DFT results

When tetragonal BaZnAl3 (I4mm) is calculated with HISS, the density of states within about 0.2 eV of the Fermi level is 0.227 states/eV per atom.
We ran DFT-r2SCAN on orthorhombic Zr2TaN3 (Immm) (with the lattice vectors of Zr2VN3) and found that its density of states within about 0.2 eV of the Fermi level is 0.340 states/eV per atom.